Simulation summary

In3BP3Sb (No. 156), lattice fixed to that of Ga3BP3Sb
functional: HSE
calculated band gap: 0.00 eV

CsAgTe (No. 194)
functional: LDA+SOC
calculated band gap: 0.25 eV

ScNiRhSi2 (I-4m2)
functional: HSE
calculated band gap: 0.00 eV

ScSbSe (No. 129)
functional: v2-sregTM
calculated band gap: 0.00 eV

In2Se2BrI (No. 8), lattice fixed to that of In2Te2BrI
functional: rVV10
calculated band gap: 0.88 eV

Sc2Rh2TeS (P-4m2)
functional: GGA-PBEsol
calculated band gap: 0.00 eV

Au4Ag2ZnCd (No. 139)
functional: HSE03
calculated band gap: 0.00 eV

RbVN2 (No. 122)
functional: LDA
calculated band gap: 0.63 eV

SnBi4O7 (No. 164)
functional: HSE
remark: doubtful
calculated band gap: 0.28 eV

IrPSe (No. 31)
functional: HSE
calculated band gap: 1.55 eV

CuGaC4N4 (No. 215)
functional: DD-RSH-CAM
calculated band gap: 7.38 eV

BaSrPCl (No. 160)
functional: LDA
calculated band gap: 1.23 eV

ZnAl4As4S (No. 160), lattice fixed to that of ZnGa4As4S
functional: LDA
calculated band gap: 1.31 eV

Hg5SeTe4 (No. 44), lattice fixed to that of Cd5SeTe4
functional: SCAN+rVV10
calculated band gap: 0.00 eV

potassium orthovanadate (No. 121)
functional: LC-ωPBE
calculated band gap: 10.61 eV

MgHg5Se4Te2 (No. 156), lattice fixed to that of MgCd5Se4Te2
functional: SCAN0
calculated band gap: 0.58 eV

Fe2Co (No. 139), at a pressure of 8 GPa
functional: LDA
calculated band gap: 0.00 eV

Li2CaTiO4 (No. 121)
functional: BEEF-vdW
calculated band gap: 4.51 eV

zinc-blende SiGe (F-43m), +1.2% uniaxial strain along [001]
functional: DD-RSH-CAM
calculated band gap: 0.94 eV
experiment: Si0.5Ge0.5 (alloy, amorphous): optical gap 1.43 eV (film, hydrogenated a-Si,Ge:H, about 50 at.% Ge, magnetron sputtered, Tauc plot)

Zn4InGaO7 (No. 194), -3.6% biaxial strain in (11-20), no Poisson relaxation
functional: r2SCAN+D3(BJ)
calculated band gap: 1.69 eV
experiment: Zn4InGaO7 (amorphous): optical gap 2.85 eV (298 K, nominal target composition, film Zn content differs, Tauc plot)

Au2HgGeTe4 (No. 121), uniaxial strain ε = +1% along [100]
functional: r²SCAN
calculated band gap: 0.00 eV

BaAgSi2P3 (P21/m)
functional: HSEsol
calculated band gap: 1.46 eV

CsNaSe (No. 187), lattice fixed to that of CsNaS
functional: HSE
calculated band gap: 2.80 eV

RbBrF2 (No. 194)
functional: CAM-B3LYP+SOC
calculated band gap: 7.63 eV